Simulation summary

- NbCuAu4As2 (space group C2/m): the learned potential PET-MAD, at its own relaxed structure and not DFT's equilibrium volume predicted by a machine-learned interatomic potential 17.69 Å^3/atom, MLIP formation energy (MLIP-relaxed structures) -0.146 eV atom⁻¹, energy relative to competing phases from a machine-learning potential at its own optimized geometries 96 meV/atom
- LaTiSbS6 (space group Pnma): r2SCAN+rVV10 ρ 3.82 g/cm^3, energy above the convex hull of competing phases 134 meV/atom, cohesive energy of the solid 4.57 eV atom⁻¹
- TiGaSn (space group P1): DFT-r2SCAN ΔH_f -0.26 eV atom⁻¹
- FeB3 (space group P2_1/m): DFT-PBEsol net spin moment 0.00 μ_B/atom
- MoSbO5 (space group P2_1/c): r2SCAN+rVV10 ΔH_f -1.79 eV atom⁻¹
- Cu2CdGeTe3Se (space group Cm): HSE06+D3 computed electronic band gap 0.79 eV
- In2V2Te5 (space group P3m1): r2SCAN+rVV10 cell volume per atom 29.0 Å^3/atom
- ScTi3N5 (space group Cm): DFT-r2SCAN ΔH_f -1.73 eV atom⁻¹
- Ti3CrC4 (space group I4/mmm), double counting: fixed, bands: r2scan, kelvin: 600: r2SCAN+DMFT at 600 K with a fixed double counting, paramagnetic paramagnetic DMFT band gap 0.0 eV, largest PM-state long-lived site magnetic moment along one axis calculated with DMFT 0.70 Bohr magnetons, largest instantaneous local magnetic moment along one axis from DMFT 2.03 Bohr magnetons
- Cu5Si2S (space group Cmcm): DFT-r2SCAN ΔH_f -0.13 eV atom⁻¹
- BaSiN2 (space group Cmce): DFT-r2SCAN net spin moment 0.00 μ_B/atom
- MoFeBe (space group Imma), double counting: fixed, bands: r2scan, kelvin: 600: r2SCAN+DMFT at 600 K with a fixed double counting, paramagnetic paramagnetic DMFT band gap 0.0 eV, largest PM-state long-lived site magnetic moment along one axis calculated with DMFT 0.89 Bohr magnetons, largest instantaneous local magnetic moment along one axis from DMFT 1.91 Bohr magnetons